DFT results

PBEsol+D3 predicts that CaFCl (P4/nmm) (at a (001) biaxial strain of +0.75%) has a computed widest band gap in the vicinity of the Fermi level of 5.655 eV and a computed energy of the lowest unoccupied state relative to the highest occupied state of 5.655 eV.
AM05 predicts that a neutral Sn vacancy in SnO2 (I-42d) (24-atom cell, O-rich) has a ΔEf of 6.3 eV.
LDA predicts that a substitutional Sc dopant (ScTi) (11-fold site) in omega-phase Ti (11.1% Sc substitution) has a density of electronic states g(E) within roughly 0.4 eV on either side of the Fermi level of 1.121 states/eV per atom.
r2SCAN+rVV10 gives the (110) surface of LaPtGe (I4_1md) (film thickness 4.6 Å) a density of electronic states g(E) within roughly 0.2 eV on either side of the Fermi level of 0.540 states/eV per atom.
PBE gives the (11-20) surface of Mg2PBr (R3m) (4.2 Å film) an average nearest-neighbour interatomic distance of 2.449 angstrom, a slab thickness d between the centres of the outermost atoms of 2.865 angstrom and a shortest interatomic contact of 2.382 angstrom.
PBEsol gives InGaNAs (P3m1) a lowest zone-centre optic mode frequency (negative when imaginary) of 40.37 1/cm.
PBEsol gives a two-dimensional crystal of Hf3S5Se (R3) (2L) a CBM depth below vacuum of 5.2 eV.
PBE gives the neutral Zn vacancy (VZn) in hexagonal ZnS (36-atom supercell) (remark: doubtful: the moment doesn't fit the electron count, so bands are partly filled on this k-mesh) a net spin magnetic moment per cell of 1.248 μ_B and a maximum local spin moment of 0.153 μ_B.
PBE+D3(BJ) gives In9AlGa2Te3Se9 (P31m) an E_form of -0.4 eV per atom.
PBE predicts that a neutral H interstitial in MoCoSi (F-43m) (24-atom cell) has a greatest distance moved by any host atom of 0.161 angstrom.
PBE gives a neutral Ag antisite on the As site (AgAs) (next to 3 Ag) in Sr2PtAgAs2 (P-6m2) (vs. pure elements, 24 atoms/cell) (remark: doubtful: it includes the strain energy of another functional's geometry) a ΔEf of 1.9 eV.
PBEsol gives the (110) surface of ordered Ta0.5Nb0.5Ru (P4/mmm) (film thickness 8.6 Å) a surface energy of 2.7 J m⁻².
PBEsol gives the (101) surface of CuBi2 (I4/mcm) (film thickness 11.0 Å) (remark: doubtful) a density of electronic states g(E) within roughly 0.2 eV on either side of the Fermi level of 0.463 states/eV per atom.
r2SCAN predicts that the (010) surface of Ti2HfCN2 (Imm2) (film thickness 4.3 Å) has a surface energy of 1.7 J m⁻².
revTPSS gives the neutral La vacancy (VLa) in LaSbTe (P4/nmm) (24-atom supercell) (remark: doubtful) a density of electronic states g(E) within roughly 0.4 eV on either side of the Fermi level of 0.474 states/eV per atom.
WC predicts that the (110) surface of GeCSi4 (P-1) (film thickness 9.2 Å) (remark: doubtful: it includes the strain energy of another functional's geometry) has a surface energy of 1.9 J m⁻².
r2SCAN+D3(BJ) predicts that MoS3 (P4/ncc) has an E_form of -0.5 eV per atom. When MoS3 (phase not stated) is measured, the formation enthalpy is -61.2 kcal/mol (298 K).
PBE predicts that the (11-20) surface of TaMoN2 (P3m1) (7.7 Å film) has a vacuum work function of 3.7 eV.
PBEsol gives a (110)-oriented slab of InAs (roughly 13 Å in thickness, outermost As sites occupied by Sb) a CBM depth below vacuum of 4.2 eV.
LDA predicts that the (11-20) surface of TiCrC2 (R-3m) (7.3 Å film) (remark: doubtful) has a density of electronic states g(E) within roughly 0.2 eV on either side of the Fermi level of 0.580 states/eV per atom.
PBEsol predicts that the (100) surface of ordered TaAs0.5P0.5 (Imm2) (film thickness 10.1 Å) has a surface energy of 2.7 J m⁻².
r2SCAN gives Au2Ge (I4_1/amd) a density of 13.15 g/cm3 and an average bond length from Ge to its 16 closest atoms of 3.263 angstrom.
r2SCAN predicts that Cr-site Fe (FeCr) in CrCo2Si (Fm-3m) (1 out of 8) has a density of electronic states g(E) within roughly 0.4 eV on either side of the Fermi level of 0.396 states/eV per atom, an electron spin polarization in an energy window around EF of 97.63 %, a net spin magnetic moment per cell of 34 μ_B and a maximum local spin moment of 2.925 μ_B.
PBE predicts that the neutral In vacancy (VIn) in InGa2N3 (P6_3mc) (36-atom supercell) has a net spin magnetic moment per cell of 3 μ_B and a maximum local spin moment of 0.491 μ_B.
PBE gives Fe-site Mn (MnFe) in L12 FePd3 (25% Mn substitution) a unit-cell edge length a of 3.895 angstrom, a mean distance between the dopant and its 12 nearest neighbours of 2.767 angstrom and an atomic volume change ΔΩ/Ω0 of 0.502 %.
vdW-DF predicts that the (11-20) surface of AlCu (R-3m) (film thickness 7.0 Å) has a density of electronic states g(E) within roughly 0.2 eV on either side of the Fermi level of 0.339 states/eV per atom.
PBEsol predicts that the (001) surface of In (Cmce) (film thickness 5.1 Å) has an average nearest-neighbour interatomic distance of 2.826 angstrom, a slab thickness d between the centres of the outermost atoms of 2.627 angstrom and a shortest interatomic contact of 2.826 angstrom.
PBE gives HfTiO4 (P2/c) a unit-cell edge length a of 5.506 angstrom, a b-axis length of 5.519 angstrom, a c lattice constant of 5.813 angstrom, a density of 6.183 g/cm3, an average nearest-neighbour interatomic distance of 1.961 angstrom and an angle β between the conventional lattice vectors a and c of 118.0 degrees. Experiment gives HfTiO4 (Pbcn) a density of 7.21 g/cm³.
PBE gives the (001) surface of scheelite ZrGeO4 (film thickness 5.3 Å) (remark: doubtful: it includes the strain energy of another functional's geometry) a surface energy of 0.8 J m⁻².
PET-OMat-S (machine-learned potential) predicts that the neutral Cu vacancy (VCu) in Ti2CuAl (Cmmm) (vs. pure elements, 32 atoms/cell) has a ΔEf of 1.7 eV.
PBEsol predicts that YSc4Al3N8 (Pm) has an electron effective mass m* of 0.28 m0.
r2SCAN predicts that Ga4AsPSb2 (Pm) has a computed widest band gap in the vicinity of the Fermi level of 0.388 eV and a computed energy of the lowest unoccupied state relative to the highest occupied state of 0.388 eV.